Computed values

CaPtSn2 (space group Cmcm, orthorhombic) by DFT (r2SCAN) → modulus of rigidity (G) 28.3 GPa, Young modulus 75.1 GPa, transverse contraction ratio 0.33, mass density 8.48 g/cm^3, bulk modulus B 69.8 GPa, A^U 1.3
Zr4InC3 (space group P6_3/mmc, hexagonal) by DFT (r2SCAN) → modulus of rigidity (G) 115 GPa, Young modulus 279 GPa, transverse contraction ratio 0.21, mass density 6.79 g/cm^3, bulk modulus B 159 GPa, A^U 0.08
MgZnTi2O6 (space group C2/c, monoclinic) by DFT (r2SCAN) → modulus of rigidity (G) 49.1 GPa, Young modulus 129 GPa, transverse contraction ratio 0.31, mass density 4.05 g/cm^3, bulk modulus B 110 GPa, A^U 0.84
SrMn2P2 (space group I4/mmm) by DFT (r2SCAN) → modulus of rigidity (G) 29.1 GPa, Young modulus 74.4 GPa, transverse contraction ratio 0.28, mass density 4.36 g/cm^3, bulk modulus B 54.9 GPa, A^U 1.6